According to GGA-PBEsol, a single Mn adatom at a close-packed step of Cu(100) has an E(step foot) − E(terrace) of -0.536 eV.